Simulation summary

| crystal | space group | case | theory | remark | static permittivity |
|---|---|---|---|---|---|
| InGaAlP₃ | P3m1, #156 | - | DFT (PBEsol) | doubtful | 12.5 |
| Cu₂InScO₄ | P2/m, #10 | - | DFT (PBEsol) | - | 11.5 |
| ZnSiN₂ (zinc silicon nitride) | R3m, #160 | at 3 GPa | PBE+D3(BJ) | doubtful | 10.5 |
| ordered Ga₀.₅Al₀.₅As | P3m1, #156 | - | DFT (PBEsol) | doubtful | 13.4 |